| formula | system | theory | remark | C_Q(²H) [MHz] | EFG asymmetry parameter η |
|---|---|---|---|---|---|
| a-InGaZnO₄ obtained at a quenching rate of 270 K ps⁻¹ | H atom (neighbours In at 1.92 Å (which has 4 O), In at 2.06 Å (4 O); nearest O at 2.62 and 2.74 Å) at an O vacancy holding one H (charge +1; as H on metal; the missing O was bonded to 2 In and 2 Zn; nearest metals In at 1.9 Å, In at 2.4 Å, Zn at 2.8 Å, Zn at 2.8 Å and Zn at 3.0 Å) | HSE06 on r²SCAN geometries | such values missed their lab check, which had only other elements; a learned potential made the glass | 0.031 | 0.79 |